{"compound": "the reaction Ru(dmbd)(CO)3* + O* → Ru(CH3C(CH)C(CH2)CH3)(CO)3* + OH* on Ru(0001) precovered with 5.0 O per nm²", "system": "1.59 nm² cell, dmbd: 2,3-dimethylbutadiene", "method": "RPBE//rev-vdW-DF2", "remark": "the clean surface's cell may differ in width", "energy of the transition state less that on the clean surface, both relative to the gas [eV]": 1.07}
{"compound": "the reaction Mo((CH3)3CN)2Cl2* → Mo(CH3C(CH2)(CH3)N)((CH3)3CN)Cl2* + H* on Mo(110) precovered with 6.8 N per nm²", "system": "1.75 nm² cell", "method": "RPBE//rev-vdW-DF2", "remark": "the surface itself rearranges; the layer rearranges into a higher form than its reference, and a lower one may exist; the clean surface's cell may differ in width", "energy of the transition state less that on the clean surface, both relative to the gas [eV]": 2.80}
{"compound": "reaction Rh(C2H4)2(Cp)* → Rh(cyclo[CCHCHCHCH])(C2H4)2* + H* on Rh(111) precovered with 1.9 (Cp) per nm²", "system": "1.57 nm² cell", "method": "RPBE//rev-vdW-DF2", "energy of the transition state less that on the clean surface, both relative to the gas [eV]": 0.53}
{"compound": "the reaction ScI* → Sc* + I* on Al/Sc-terminated Al3Sc(111) precovered with 13.8 Al per nm²", "system": "1.16 nm² cell", "method": "RPBE//rev-vdW-DF2", "remark": "the saddle has no imaginary mode on a rigid slab; the clean surface's value is doubtful", "energy of the transition state less that on the clean surface, both relative to the gas [eV]": 0.63}
{"compound": "reaction Cu(dmap)2* → Cu(CH3N(CH3)CH2CH(CH2)O)(dmap)* + H* on Al-terminated θ-CuAl2(001) precovered with 1.1 dmap per nm²", "system": "1.83 nm² cell, dmap: 1-dimethylamino-2-propoxide", "method": "r²SCAN+rVV10//rev-vdW-DF2", "remark": "the same calculation in rev-vdW-DF2 missed its lab check on clean surfaces' barriers; the surface itself rearranges; it binds differently on the clean surface", "energy of the transition state less that on the clean surface, both relative to the gas [eV]": 0.68}
{"compound": "reaction Ni(acac)2* → Ni(acac)* + acac* on Ni/Si-terminated NiSi(111) precovered with 1.3 acac per nm²", "system": "1.54 nm² cell, acac: acetylacetonate", "method": "rev-vdW-DF2", "remark": "this method missed its lab check on clean surfaces' barriers; the saddle has no imaginary mode on a rigid slab; it binds differently on the clean surface; DFT didn't follow the whole path; the clean surface's value is doubtful", "energy of the transition state less that on the clean surface, both relative to the gas [eV]": 0.87}
{"compound": "reaction Ir(MeCp)(chd)* → Ir(cyclo[C(CH2)CHCHCHCH])(chd)* + H* on Ir(111) precovered with 3.7 NH per nm²", "system": "1.61 nm² cell, chd: 1,3-cyclohexadiene", "method": "RPBE//rev-vdW-DF2", "remark": "the search may have missed a lower arrangement of the layer; it binds differently on the clean surface", "energy of the transition state less that on the clean surface, both relative to the gas [eV]": 0.56}
{"compound": "reaction Al(CH3)3* → Al(CH3)2* + CH3* on Al/Ni-terminated NiAl(110) precovered with 0.6 iPr-amd per nm²", "system": "1.64 nm² cell, iPr-amd: N,N'-diisopropylacetamidinate", "method": "r²SCAN+rVV10//rev-vdW-DF2", "remark": "the same calculation in rev-vdW-DF2 missed its lab check on clean surfaces' barriers; the clean surface's cell may differ in width", "energy of the transition state less that on the clean surface, both relative to the gas [eV]": -0.02}
{"compound": "MoO2Cl2(ads) → MoOCl2(ads) + O(ads) on tetragonal MoSi2(112) (Si termination, Si precoverage 16.9 nm⁻²)", "system": "1.24 nm² cell", "method": "optB88-vdW//rev-vdW-DF2", "remark": "the same calculation in rev-vdW-DF2 missed its lab check on clean surfaces' barriers; the layer has a lower arrangement that the search missed; the saddle has no imaginary mode on a rigid slab; the surface itself rearranges; counts from the reactant's rearranged layer; the top may be too high, as its layer is in a higher form than the reactant's; the clean surface was searched harder than the layer; the saddle is mainly another motion than the bond's breaking; further bonds break past the saddle", "energy of the transition state less that on the clean surface, both relative to the gas [eV]": 0.32}